stibnite Sb2S3 (space group Pnma), interstitial Ru
functional: DD-RSH-CAM
r_min(Ru–S), charge state q = +6: 2.17 Å
r_min(Ru–S), charge state q = +3: 2.42 Å
r_min(Ru–S), charge state q = +2: 2.45 Å
r_min(Ru–S), charge state q = -2: 2.31 Å
r_min(Ru–S), charge state q = -4: 2.24 Å